Simulation summary

RbKSnSeS2 [P-1], tin-119 Mössbauer spectra by r2SCAN+rVV10 => Sn isomer shift relative to CaSnO3 or SnO2 1.35 mm/s, quadrupolar splitting for Sn 1.24 mm/s, main component V_zz of the EFG tensor at Sn 13.0 ×10²¹ V/m², quadrupole asymmetry parameter for tin 1
Sc4SnC2Bi [P-6m2], tin-119 Mössbauer spectra by r2SCAN meta-GGA => Sn isomer shift relative to CaSnO3 or SnO2 2.21 mm/s, quadrupolar splitting for Sn 3.04 mm/s, main component V_zz of the EFG tensor at Sn -36.6 ×10²¹ V/m², quadrupole asymmetry parameter for tin 0.00
Y2Au2Sn [P42/mnm], 119Sn Mössbauer spectrum by r2SCAN meta-GGA => Sn isomer shift relative to CaSnO3 or SnO2 1.97 mm/s, quadrupolar splitting for Sn -0.30 mm/s, main component V_zz of the EFG tensor at Sn 3.56 ×10²¹ V/m², quadrupole asymmetry parameter for tin 0.00
Mn7Sn(PO4)12 [P1], tin-119 Mössbauer spectra by r2SCAN meta-GGA => Sn isomer shift relative to CaSnO3 or SnO2 -0.26 mm/s, quadrupolar splitting for Sn -0.31 mm/s, main component V_zz of the EFG tensor at Sn 3.53 ×10²¹ V/m², quadrupole asymmetry parameter for tin 0.55
Y3Rh9Sn3Si2 [P-62m], tin-119 Mössbauer spectra by r2SCAN meta-GGA => Sn isomer shift relative to CaSnO3 or SnO2 1.43 mm/s, quadrupolar splitting for Sn -0.37 mm/s, main component V_zz of the EFG tensor at Sn 4.29 ×10²¹ V/m², quadrupole asymmetry parameter for tin 0.44
V6AlSn [Pm-3], tin-119 Mössbauer spectra by r2SCAN meta-GGA => Sn isomer shift relative to CaSnO3 or SnO2 1.48 mm/s, quadrupolar splitting for Sn -0.09 mm/s, main component V_zz of the EFG tensor at Sn 1.12 ×10²¹ V/m², quadrupole asymmetry parameter for tin 0.00
Sc3Rh2PdSn3 [P-62m], tin-119 Mössbauer spectra by r2SCAN meta-GGA => Sn isomer shift relative to CaSnO3 or SnO2 1.66 mm/s, quadrupolar splitting for Sn -1.38 mm/s, main component V_zz of the EFG tensor at Sn 14.7 ×10²¹ V/m², quadrupole asymmetry parameter for tin 0.91
CeSnCl6 [P-31c], tin-119 Mössbauer spectra by r2SCAN+rVV10 => Sn isomer shift relative to CaSnO3 or SnO2 4.06 mm/s, quadrupolar splitting for Sn 0.03 mm/s, main component V_zz of the EFG tensor at Sn -0.34 ×10²¹ V/m², quadrupole asymmetry parameter for tin 0.00